{"formula": "Mo₄S₆TeSe", "case": "two-dimensional structure", "xc": "DFT-HSE06", "remark": "doubtful: it includes the strain energy of another functional's geometry", "mixing energy relative to isostructural Mo₂S₃Se and Mo₂S₃Te sheets [meV atom⁻¹]": 2.139}